Computed values

ωB97M-V//PBE0-D3(BJ) run on the gas-phase reaction Ge(NiPr2)4 → Ge(NiPr2)3 + NiPr2 (remark: not checked against measurements) finished: bond-breaking enthalpy at 298 K = 233.4 kJ mol⁻¹, ΔrG (298 K, 1 bar) = 162 kJ mol⁻¹, ΔrG (500 K, 1 bar) = 115 kJ mol⁻¹, ΔrG (700 K, 1 bar) = 69 kJ mol⁻¹
r²SCAN-D4//ωB97X-D3(BJ) run on dissociative ionization of gas-phase AsOI by electron impact to give AsI⁺ + O + 2e⁻ (remark: not checked against measurements) finished: thermodynamic threshold (T = 0 K) = 13.53 eV
r²SCAN+rVV10//rev-vdW-DF2 run on elementary step CH₃CH₂OH* + * → CH₂CH₂OH* + H* on Ni(111) (remark: the same calculation in rev-vdW-DF2 missed its lab check) finished: ETS − EIS, with the adsorbed reactant as initial state = 0.79 eV, Ea,app (from the gas-phase reactant) = -0.04 eV
rev-vdW-DF2 run on surface reaction SiN(CH₃)₂* → N(CH₃)₂* + Si* on the Ni-terminated δ-Ni₂Si(100) surface (axes b < a < c) (remark: this method missed its lab check) finished: ETS − EIS, with the adsorbed reactant as initial state = 0.84 eV
CCSD(T)//ωB97X-D3(BJ) run on gas-phase dissociative electron attachment e⁻ + AsMe → As⁻ + CH3 (remark: not checked against measurements) finished: thermodynamic threshold (T = 0 K) = 1.54 eV
ωB97M-V without VV10//ωB97X-D3(BJ) run on gaseous Al(NMe2), name: (dimethylamido)aluminium finished: permanent dipole moment = 0.97 D
RPBE-D3//r²SCAN+rVV10 run on Al(NMe2)3 adsorbed on fluorinated α-Al2O3(0001), with 15.3 bridging F per nm², not dissociated, surface concentration 0.73E14 cm-2 (remark: not checked against measurements; counts from the monomer, though the vapour can be largely dimers) finished: adsorption energy (negative if bound) = -0.61 eV
r2SCAN run on wurtzite AlN, germanium at the nitrogen position (Ge_N), total magnetization (μB): 1 for q = 0, 0 for q = -1 (remark: such values missed their lab check) finished: Franck–Condon relaxation energy in charge state 0 after a vertical transition from charge state -1 = 0.67 eV, Huang-Rhys parameter for charge state 0, from the relaxed geometry of charge state -1 = 14, effective phonon energy ħΩ in charge state 0, along the 0/-1 configuration coordinate = 40 meV, Franck–Condon relaxation energy in charge state -1 after a vertical transition from charge state 0 = 0.70 eV, Huang-Rhys parameter for charge state -1, from the relaxed geometry of charge state 0 = 14, effective phonon energy ħΩ in charge state -1, along the 0/-1 configuration coordinate = 41 meV
PBEsol run on cluster of 5 Cu atoms on Cu(111), prior to any reaction with the substrate (remark: the same calculation in r2SCAN+rVV10 missed its lab check) finished: energy of the heaped or upright form less the flat-lying form = 0.55 eV
r2SCAN run on Y/F co-substituted polar orthorhombic ZrO₂, Y at 12.5% of the cation sublattice and F at 6.25% of the anion sublattice, σ = 0, one Zr₂₈Y₄O₆₀F₄ SQS supercell, coherent polarization reversal with polar/spacer layer exchange (remark: the same calculation in r2SCAN+rVV10 missed its lab check; real films switch at far lower fields) finished: intrinsic coercive field from the maximum slope of the switching path, forward = 10.4 MV/cm, homogeneous-switching coercive field from the path's steepest slope, backward = 4.8 MV/cm
r²SCAN+rVV10 run on pristine Rh(111), surface Rh atom (bonded to 9 Rh, and to O of the adsorbate; 0.1 Å above the adsorbate-free surface's top heavy atom) beside the adsorbed product of the step W(CO)5* → W(CO)4* + CO* (earlier: W(CO)6 dissociates at its bond to CO), surface coverage 1.01 nm⁻² (remark: the product may have lower forms) finished: shortest Rh–Rh bond length = 2.64 Å, upper end of the Rh–Rh bond-length range = 2.74 Å, d(Rh–O_ads) = 2.40 Å
r²SCAN+rVV10//rev-vdW-DF2 run on reaction ring-C6* → chain-C6* on Si-terminated PtSi(011) (axes b < a < c), chain-C6: a chain of bare carbon atoms, ring-C6: a ring of bare carbon atoms (remark: not checked against measurements) finished: reaction energy relative to isolated adsorbed species, without coadsorbate interactions = -1.16 eV
PBEsol ΔSCF on r²SCAN+rVV10 geometries run on InGaZnO₄ (amorphous, bare surface), Sn atom (bonded to 4 N, and to 2 O of the surface) of intact adsorbed Sn(NMe2)4, surface coverage 0.86 nm⁻² (remark: not checked against measurements; one small patch, and a learned potential made the glass) finished: core-level Sn 3d5/2 binding-energy shift (relative to Sn bonded to 4 N in gaseous Sn(NMe2)4) = 0.82 eV
PBEsol ΔSCF on r²SCAN+rVV10 geometries run on dried a-SiO₂ with strained, exposed Si atoms and 1.4 free OH groups per nm², Si atom (in Cl3Si; bonded to 3 Cl, and to O of the surface) of reacted SiHCl3 (split into Cl3Si (on O) and H (on Si)), surface coverage 0.69 nm⁻² (remark: its lab check passed, but had no case like this; one small patch, and a learned potential made the glass; the surface is metastable, as it has a lower form; other products may be lower) finished: silicon 2p3/2 ionisation energy referred to the adsorbate-free surface's vacuum level after calibration against a single measured line = 109.09 eV, Si 2p3/2 chemical shift referenced to the substrate's own Si 2p3/2 line = 0.52 eV
r²SCAN on HSE06 geometries run on diamond cubic Si in Fd3̄m, cubic, titanium interstitial defect (Tiᵢ), charge +2, spin 1, about C3v symmetry, nucleus: Ti with 10 Si at 2.48 to 2.81 Å, part of the defect and with the most spin (remark: transition-metal guests' couplings missed their lab check; much of the isotropic part may be the PAW potential's error; the orbital term is left out, and may be large; in a test radical the isotropic part was over 25% off the all-electron value) finished: isotropic hyperfine parameter a for ⁴⁷Ti = -5.68 MHz
harmonic transition-state theory on r²SCAN+rVV10//rev-vdW-DF2 run on the reaction Al(CH3)3Cl* + RhCl2* → Al(CH3)2Cl* + Rh(CH3)Cl2* on Al/Rh-terminated RhAl(110) (remark: the same calculation in rev-vdW-DF2 missed its lab check on barriers; a pose with a barely broken bond is lower; the saddle is only one stage's, and another may be higher; DFT didn't follow the whole path) finished: log10 of the forward rate constant in site⁻¹ s⁻¹ at 200 °C and unit coverages = 5.2, log10 of the forward rate constant in site⁻¹ s⁻¹ at 300 °C and unit coverages = 6.7, log10 of the forward rate constant in site⁻¹ s⁻¹ at 400 °C and unit coverages = 7.8